First-principles data

According to scalar-relativistic PBE0, the Si–Rb pair (neutral atoms, isolated) (lowest electronic state found, classical scattering, repulsive part of the potential, vs. center-of-mass energy) (remark: not checked against measurements) has a momentum-transfer cross section (at 100 eV) of 3.99 Å², a momentum-transfer cross section (at 300 eV) of 2.22 Å², a momentum-transfer cross section (at 1000 eV) of 1.05 Å² and a momentum-transfer cross section (at 3000 eV) of 0.489 Å².

At the scalar-relativistic r²SCAN level, the Zr–Ta pair (neutral atoms, isolated) (lowest electronic state found, classical scattering, repulsive part of the potential, vs. center-of-mass energy) (remark: not checked against measurements) shows a momentum-transfer cross section (at 100 eV) of 4.79 Å², a momentum-transfer cross section (at 300 eV) of 3.20 Å², a momentum-transfer cross section (at 1000 eV) of 1.86 Å² and a momentum-transfer cross section (at 3000 eV) of 1.04 Å².

At the scalar-relativistic MP2 level, the N–Ta pair (neutral atoms, isolated) (lowest electronic state found, classical scattering, repulsive part of the potential, vs. center-of-mass energy) (remark: not checked against measurements; less sure, as one determinant describes the pair poorly) shows a momentum-transfer cross section (at 300 eV) of 1.64 Å², a momentum-transfer cross section (at 1000 eV) of 0.847 Å² and a momentum-transfer cross section (at 3000 eV) of 0.405 Å².

At the scalar-relativistic CCSD(T) level, the H–Os pair (neutral atoms, isolated) (lowest electronic state found, classical scattering, repulsive part of the potential, vs. center-of-mass energy) (remark: not checked against measurements; less sure, as one determinant describes the pair poorly) shows a momentum-transfer cross section (at 1000 eV) of 0.229 Å² and a momentum-transfer cross section (at 3000 eV) of 0.0847 Å².